Calculated properties

In the lab, RhGe (Pnma) shows a band gap of 0 eV (B31 (MnP type), a metal, no gap). Calculations on RhGe (space group Pnma) with optB86b-vdW yield a calculated energy band gap of 0.00 eV.
When CdTeMoO6 (P-421m) is measured, the band gap is 3.59 eV (tetragonal). Calculations on CdTeMoO6 (space group P-42_1m) with DFT-HSE06 yield a calculated energy band gap of 4.33 eV.
Calculations on BaRuSbO6 (space group P312) with PBEsol+DMFT yield a calculated energy band gap of 1.10 eV.
With rSCAN, we obtain for Al<sub>3</sub>As<sub>2</sub>B<sub>3</sub>N<sub>4</sub> (space group P3m1) (-1% biaxial strain in the (0001) plane) a calculated energy band gap of 0.00 eV.